DFT results

With DD-r2SCANH with spin-orbit coupling, we obtain for ScAsO4 in P2/c a DD-r²SCANH E_g(min. direct) − E_g(fundamental) of 0.47 eV.